Computed values

first intermediate in the aqueous cleavage of the Si-As bond of Si(OH)3-AsH2 (a cluster model of arsenic-doped silicon) by water, 3 further explicit waters, in pure water, associative path; at this point: adduct by B3LYP-D4/C-PCM -> distance between the central Si and the leaving As 2.384 Å
third transition state in the aqueous oxidation of the Si-As bond of Si(OH)3-AsH2 (a cluster model of arsenic-doped silicon) by H2O2, 3 further explicit waters, etchant at 1 mol/L, multistep oxidation; at this point: As-O forms, Si-As breaks, O-O breaks and H transfer by B3LYP-D4/C-PCM -> distance between the central Si and the leaving As 2.519 Å, imaginary frequency (absolute value) 340 cm^-1